Computed values

## wurtzite AlN in P63mc, C on N's site next to Zr on Al's site, charge 0, atom: Zr with 1 C at 2.04 Å and 4 N at 2.07 to 2.92 Å, part of the defect
r²SCAN results
Bader charge of Zr (ground state): 2.14 e

## hexagonal La2O3 in P-3m1, Hf on La's site next to Zr on La's site, charge +2, on the O site with 4 La at 2.37 to 2.45 Å, atom: Zr with 5 O at 2.01 to 2.16 Å, part of the defect
r²SCAN results
Bader charge of Zr (ground state): 2.55 e

## hydroxylated ($\bar{1}$11) face of monoclinic-phase ZrO$_2$ bearing 4.5 bridging OH groups per square nanometer, surface Zr atom (bonded to 6 O, and to O of the adsorbate; 1.6 Å below the adsorbate-free surface's top heavy atom) beside intact adsorbed W(CO)6, coverage 0.75 per nm²
r²SCAN on r²SCAN+rVV10 geometries results
Bader charge of Zr (ground state): 2.63 e
Bader charge of Zr (with the core hole, counting its charge): 2.70 e

## IrO$_2$ in P4$_2$/mnm, Zr diffusion by exchange with a vacancy, on Ir's site, paired with a vacancy of Ir
r²SCAN results
remark: a structure wasn't relaxed in its final electronic state
Bader charge of Zr (in the lowest state): 2.65 e
magnetic moment of Zr (in the lowest state): 0 μB
relaxation volume (in the lowest state): 0.3 Å³
shortest Zr-O distance (in the lowest state): 1.94 Å

## Zr at an Cu site in a-Cu$_{50}$Zr$_{50}$, mean over sites
r²SCAN results
remark: a learned potential made the glass
Bader charge of Zr: 0.19 e
Bader volume of Zr: 19.6 Å³
magnetic moment of Zr: 0 μB
distance from Zr to its nearest atom: 2.60 Å

## Pt in Fm$\bar{3}$m, Pt-site Zr at the energy barrier top for 1/6[11$\bar{2}$] shear on (111)
r²SCAN results
Bader charge of Zr (on the site nearest the fault plane): 1.95 e
distance from Zr to its nearest atom (on the site nearest the fault plane): 2.771 Å
Bader charge of Zr (far from the fault): 1.94 e
distance from Zr to its nearest atom (far from the fault): 2.781 Å
relaxation volume (far from the fault): 4.2 Å³

## HfZrO$_4$ in Pc, (La$_{\mathrm{Zr}}$ + Si$_{\mathrm{Hf}}$) complex, polar orthorhombic phase, Hf and Zr in alternate (001) planes, charge -1, atom: Zr with 8 O at 2.01 to 2.38 Å, 3.5 Å from the defect
r²SCAN results
Bader charge of Zr (ground state): 2.69 e
change in the Bader charge of Zr (from the perfect crystal): 0.02 e

## Zr single atom + V_S(top) in free-standing 1T-TiS$_2$ monolayer, where it lands from below
r²SCAN+rVV10 results
remark: the atom pulls one of the sheet's from its place
Bader charge of Zr: 1.67 e
shortest Zr-S distance: 2.34 Å
shortest Zr-Ti distance: 3.37 Å

## interstitially incorporated Zr in amorphous Ru$_{37}$Ta$_{37}$N$_{26}$, relaxed from the largest voids, mean over sites
r²SCAN results
remark: a learned potential made the glass
Bader charge of Zr (at rest): 1.85 e
Bader volume of Zr (at rest): 11.8 Å³
magnetic moment of Zr (at rest): 0 μB
distance from Zr to its nearest atom (at rest): 2.11 Å

## m-HfO$_2$, (Zr$_{\mathrm{Hf}}$ + N$_{\mathrm{i}}$) complex, charge +1, atom: Zr with 7 O at 2.12 to 2.23 Å and 1 N at 2.16 Å, part of the defect
r²SCAN results
Bader charge of Zr (ground state): 2.58 e

## metal-insulator-metal stack of monoclinic (010) ZrO$_2$ with (001) TiN electrodes and an additional oxygen dose of 5.5 × 10¹⁴ atoms/cm², Zr atom (bonded to 6 O at 2.02 to 2.27 Å and 1 Cl at 2.57 Å; bonded to the added Cl; 3.5 Å into the monoclinic ZrO2(010) from the electrode's outer plane) at interstitial Cl (2.3 Å into the monoclinic ZrO2(010) from the electrode's outer plane) in a stack
r²SCAN results
remark: one small model of the interface
Bader charge of Zr (ground state): 2.64 e
gain of electrons on the atom with a core hole (in the bands within about 1 eV of the Fermi level): 0.44

## Zr at an Ta site in a-Ta$_{50}$N$_{32}$O$_{18}$, mean over sites
r²SCAN results
remark: a learned potential made the glass
Bader charge of Zr: 1.65 e
Bader volume of Zr: 12.2 Å³
magnetic moment of Zr: 0 μB
distance from Zr to its nearest atom: 2.13 Å